DFT results

B4TbY (space group P6/mmm); r2SCAN+rVV10; mass density: 6.62 g/cc; decomposition energy (negative if stable): 1 meV atom⁻¹; density of states at the Fermi energy: 0.29 per eV per atom
Hg5Pd3Te2Y2 (space group Amm2); r2SCAN; mass density: 10.65 g/cc; decomposition energy (negative if stable): 98 meV atom⁻¹; cohesive energy Ec: 2.91 eV/atom; density of states at the Fermi energy: 0.36 per eV per atom